Computed values

Crystal & Space group & Functional & Result & lab value \\
\hline
orthorhombic In2AgY2 & Pmc2_1 & r²SCAN & calculated density 6.76 g cm⁻³; energy above the convex hull of competing phases 47 meV/atom; cohesive energy (E_coh) 3.69 eV/atom; total density of states (TDOS) at E_F 0.55 per eV per atom & - \\
half-Heusler LaPtBi & F-43m & r²SCAN & calculated density 10.80 g cm⁻³; energy above the convex hull of competing phases -72 meV/atom; cohesive energy (E_coh) 5.13 eV/atom; total density of states (TDOS) at E_F 0.01 per eV per atom & - \\
monoclinic Li2VPO4F2 & P2_1/c & r2SCAN+U & calculated density 2.99 g cm⁻³; energy above the convex hull of competing phases 56 meV/atom & - \\
spinel Zr3N4 & - & r²SCAN & calculated density 5.74 g cm⁻³; energy above the convex hull of competing phases 43 meV/atom; cohesive energy (E_coh) 6.94 eV/atom & Zr3N4 (phase not stated): density 5.9 g/cm³ \\
CuTiO2(TeO3) & P-1 & r2SCAN+rVV10 & calculated density 4.98 g cm⁻³; energy above the convex hull of competing phases 79 meV/atom; cohesive energy (E_coh) 5.04 eV/atom & - \\
hexagonal NbHfSe4 & P6_3/mmc & r2SCAN+rVV10 & calculated density 6.87 g cm⁻³; energy above the convex hull of competing phases 38 meV/atom; cohesive energy (E_coh) 5.28 eV/atom; total density of states (TDOS) at E_F 0.27 per eV per atom & - \\
CaAgCuCl4 & Pnma & r²SCAN & calculated density 3.48 g cm⁻³; energy above the convex hull of competing phases 26 meV/atom; cohesive energy (E_coh) 3.51 eV/atom & - \\
hexagonal ZnSrS2 & P6_3mc & r²SCAN & calculated density 3.71 g cm⁻³; energy above the convex hull of competing phases 214 meV/atom; cohesive energy (E_coh) 3.80 eV/atom & - \\
triclinic HI2O5F & P1 & r2SCAN+rVV10 & calculated density 4.81 g cm⁻³; energy above the convex hull of competing phases 41 meV/atom; cohesive energy (E_coh) 2.85 eV/atom & - \\
CsZr3F13 & R-3m & r2SCAN+rVV10 & calculated density 3.72 g cm⁻³; energy above the convex hull of competing phases 47 meV/atom; cohesive energy (E_coh) 5.74 eV/atom & - \\
trigonal Nb2Zn2Se5 & P3 & r2SCAN+rVV10 & calculated density 6.10 g cm⁻³; energy above the convex hull of competing phases 91 meV/atom; cohesive energy (E_coh) 4.24 eV/atom; total density of states (TDOS) at E_F 0.19 per eV per atom & - \\
orthorhombic Mn6Ta3Ti3Ge5Si & Amm2 & r²SCAN & calculated density 8.65 g cm⁻³; energy above the convex hull of competing phases 20 meV/atom; cohesive energy (E_coh) 5.01 eV/atom; total density of states (TDOS) at E_F 0.38 per eV per atom & - \\
tetragonal Nb2Sr2O5 & P4/mmm & r²SCAN & calculated density 5.69 g cm⁻³; energy above the convex hull of competing phases 58 meV/atom; cohesive energy (E_coh) 6.26 eV/atom; total density of states (TDOS) at E_F 0.27 per eV per atom & - \\
monoclinic MoCdTe2 & Cm & r2SCAN+rVV10 & calculated density 6.37 g cm⁻³; energy above the convex hull of competing phases 61 meV/atom; cohesive energy (E_coh) 3.41 eV/atom; total density of states (TDOS) at E_F 0.28 per eV per atom & - \\
triclinic Mg2LaAsS5 & P-1 & r2SCAN+rVV10 & calculated density 3.75 g cm⁻³; energy above the convex hull of competing phases 50 meV/atom; cohesive energy (E_coh) 4.40 eV/atom & - \\
Zn2WO5 & Cmcm & r²SCAN & calculated density 6.69 g cm⁻³; energy above the convex hull of competing phases 90 meV/atom; cohesive energy (E_coh) 5.06 eV/atom & - \\
monoclinic Si4CN4 & P2_1 & r²SCAN & calculated density 3.14 g cm⁻³; cohesive energy (E_coh) 6.05 eV/atom & - \\
orthorhombic CuPdVP2 & Pnma & r2SCAN+rVV10 & calculated density 6.96 g cm⁻³; energy above the convex hull of competing phases 33 meV/atom; cohesive energy (E_coh) 4.66 eV/atom; total density of states (TDOS) at E_F 0.43 per eV per atom & - \\
Ni2ZrS4 & I41/a & r2SCAN+rVV10 & calculated density 4.91 g cm⁻³; cohesive energy (E_coh) 5.03 eV/atom & - \\
trigonal HfPd2O6 & P-31m & r²SCAN & calculated density 8.05 g cm⁻³; energy above the convex hull of competing phases 52 meV/atom; cohesive energy (E_coh) 5.03 eV/atom & - \\
tetragonal ordered CuI0.75Br0.25 & I-42m & r²SCAN & calculated density 5.69 g cm⁻³; energy above the convex hull of competing phases 32 meV/atom; cohesive energy (E_coh) 2.81 eV/atom & - \\
HfTi4V6O16 & R-3m & r2SCAN+U & calculated density 4.95 g cm⁻³ & - \\
Zr5TiN2 & Pmn21 & r²SCAN & calculated density 6.38 g cm⁻³; energy above the convex hull of competing phases 24 meV/atom; cohesive energy (E_coh) 6.37 eV/atom; total density of states (TDOS) at E_F 0.50 per eV per atom & - \\
monoclinic MoLuO3 & P2_1/c & r²SCAN & calculated density 8.93 g cm⁻³; energy above the convex hull of competing phases -13 meV/atom; cohesive energy (E_coh) 6.61 eV/atom & - \\